Compound; Symmetry; System; experimental value; Theory; Remark; Result
PdIn2F6; Fm-3m; -; -; DFT (PBEsol); -; bulk modulus 21 GPa
TaNbWMo3; Pm; -; -; DFT (PBEsol); doubtful: it relaxed to a cell whose proportions differ from the given one's by over 8%; "lowest optical phonon at the zone centre (negative if imaginary) 118.7 cm⁻¹; electron-phonon coupling constant λ 0.239; electrons' mean free path at 300 K 19.12 nm"
Li2BiIO6; Fm-3m; -; -; DFT-LDA; doubtful; hole mass (harmonic mean over directions) 0.570 m_e
Ni4NbWAl6; C2/m; at the lattice parameters of Ti4NbWAl6; -; MS-PBEl; doubtful: the average over energy may be far from the value at the Fermi level itself, and can even change the other way; density of states within about 0.4 eV of the Fermi level 0.654 states/eV per atom
HfSn3Zr4O2; Fmmm; -; -; MACE-MPA-0 (machine-learned potential); -; volume 20 Å³ per atom
SrMgPt2Si2; P-3m1; -; -; PET-OMAD-S (machine-learned potential); without LO-TO splitting; highest zone-center phonon frequency 333 cm⁻¹
CoAl4; R-3m; -; CoAl4 (phase not stated): formation enthalpy -38.5 kcal/mol (298 K); HSE06 hybrid DFT; doubtful: the run may have ended in a false, metastable or unconverged electronic or spin state; formation energy -0.1 eV per atom
AgIn2AsS2; I-4m2; -; -; r2SCAN meta-GGA; doubtful: the gap is so narrow that the bands may be inverted; mean electron effective mass 0.05 electron masses
Ba4N2FCl; R-3m; -; -; PBEsol0; -; "elastic constant C33 80.94 GPa; elastic constant C44 24.16 GPa; Poisson's ratio (Hill average) 0.300; longitudinal speed of sound in a polycrystal 3.923 km/s; transverse speed of sound in a polycrystal 2.096 km/s; elastic Debye temperature 240.5 K"
NaCuGaBO4; I-4; at the lattice parameters of CuAgGaBO4; -; DFT (PBEsol); -; lowest optical phonon at the zone centre (negative if imaginary) 46.62 cm⁻¹
LaTi3; P-6m2; -; -; r²SCAN+SOC; -; formation energy 0.3 eV per atom
ZrIrCu; Cmcm; -; -; SevenNet-0 (machine-learned potential); -; formation energy -0.5 eV per atom
ZnGeO3 (zinc metagermanate); Amm2; ε_[010] = +2%, uniaxial; -; r2SCAN meta-GGA; -; "lattice constant a 3.006 Å; lattice constant b 5.692 Å; lattice constant c 8.378 Å; density 4.310 g/cm³; mean distance to the nearest neighbour 1.808 Å; shortest distance from Zn to its first shell of neighbours 2.025 Å"
Tl2NaRhF6; Fm-3m; -; -; DFT-LDA; -; mean electron effective mass 0.76 electron masses
SnSTe; P6_3mc; -; -; rVV10; -; calculated band gap 0.0 eV
TiAg2Al3; Pm; -; -; DFT (PBEsol); -; resistivity at 300 K 17 μΩ cm